With HSE06 ΔSCF on r²SCAN+rVV10 geometries, we obtain for a C atom (in C5HF6O2, which has no bond to the surface; bonded to 3 F and C; one of 2 alike) of reacted hexafluoroacetylacetone (enol) (split into C5HF6O2 (with no bond to the surface) and H (on O)) on hydroxylated α-Al₂O₃(0001) slab carrying 15.3 bridging OH groups per square nanometer of surface (adsorbed at a surface density of 0.73 × 10¹⁴ per cm²) (remark: not checked against measurements; other products may be lower) a C 1s binding energy shift referenced to gas-phase 1,1,1,5,5,5-hexafluoro-2,4-pentanedione (C bonded to 3 F and C), mean over 2 such atoms of -2.42 eV.